First-principles data

crystal & case & method & result \\
\hline
[Ta(C$_{2}$H$_{3}$O$_{2}$)(OH)$_{4}$(H$_{2}$O)] in aqueous solution & octahedral, singlet, ligand bound by 1 carboxyl O; ligand, in any protonation state: acetate & ωB97M-V/SMD//B3LYP-D4 with no outer waters & IAO partial charge of Ta 1.99 e; intrinsic atomic orbital charge on the acetate ligand -0.54 e; average intrinsic atomic orbital (IAO) charge per OH ligand -0.39 e; net charge of the inner-sphere water molecule in the intrinsic atomic orbital basis 0.09 e; IAO partial charge of the most positively charged hydrogen atom 0.430 e \\
aqueous-phase [Ta(HPO$_{4}$)(OH)$_{4}$(H$_{2}$O)]− & octahedral, singlet, ligand bound by 1 phosphoryl O, protonated at phosphoryl O; ligand, in any protonation state: phosphate & ωB97M-V/SMD//B3LYP-D4 with no outer waters & IAO partial charge of Ta 1.99 e; IAO charge on the HPO$_{4}$ ligand -1.48 e; average intrinsic atomic orbital (IAO) charge per OH ligand -0.40 e; net charge of the inner-sphere water molecule in the intrinsic atomic orbital basis 0.08 e; IAO partial charge of the most positively charged hydrogen atom 0.427 e \\
[Ta(C$_{7}$H$_{5}$O$_{2}$)(OH)$_{4}$(H$_{2}$O)] in aqueous solution & distorted octahedral, singlet, ligand bound by 1 carboxyl O; ligand, in any protonation state: benzoate & ωB97M-V/SMD//B3LYP-D4 with no outer waters & IAO partial charge of Ta 1.99 e; intrinsic atomic orbital charge on the benzoate ligand -0.55 e; average intrinsic atomic orbital (IAO) charge per OH ligand -0.39 e; net charge of the inner-sphere water molecule in the intrinsic atomic orbital basis 0.10 e; IAO partial charge of the most positively charged hydrogen atom 0.430 e \\
[Ta(NO$_{3}$)(OH)$_{4}$(H$_{2}$O)] in aqueous solution & distorted octahedral, singlet, ligand bound by 1 O; ligand, in any protonation state: nitrate & ωB97M-V/SMD//B3LYP-D4 with no outer waters & IAO partial charge of Ta 2.00 e; IAO charge on the NO$_{3}$ ligand -0.72 e; average intrinsic atomic orbital (IAO) charge per OH ligand -0.36 e; net charge of the inner-sphere water molecule in the intrinsic atomic orbital basis 0.15 e; IAO partial charge of the most positively charged hydrogen atom 0.438 e \\
[TaF$_{7}$]2− in water & capped trigonal prismatic, singlet & ωB97M-V/SMD//B3LYP-D4 with no outer waters & IAO partial charge of Ta 2.25 e; mean IAO charge of the coordinated fluorine atoms -0.61 e \\
[TaOCl(OH)$_{4}$]2− in water & distorted octahedral, singlet & ωB97M-V/SMD//B3LYP-D4 with no outer waters & IAO partial charge of Ta 1.82 e; net charge on the Cl ligand from IAO population analysis -0.77 e; average intrinsic atomic orbital (IAO) charge per OH ligand -0.55 e; IAO atomic charge of the oxido ligand -0.85 e; IAO partial charge of the most positively charged hydrogen atom 0.379 e \\
[Ta(SO$_{4}$)(OH)$_{3}$(H$_{2}$O)$_{2}$] in aqueous solution & distorted octahedral, singlet, ligand bound by 1 sulfuryl O; ligand, in any protonation state: sulfate & ωB97M-V/SMD//B3LYP-D4 with no outer waters & IAO partial charge of Ta 2.02 e; IAO charge on the SO$_{4}$ ligand -1.36 e; average intrinsic atomic orbital (IAO) charge per OH ligand -0.32 e; average intrinsic atomic orbital (IAO) charge per coordinated water molecule 0.15 e; IAO partial charge of the most positively charged hydrogen atom 0.445 e \\